First-principles data

According to LDA, orthorhombic AuPtIrMn (Pmmm, orthorhombic) (remark: not the ground state) has a mean atomic volume of 14.4 Å3/atom.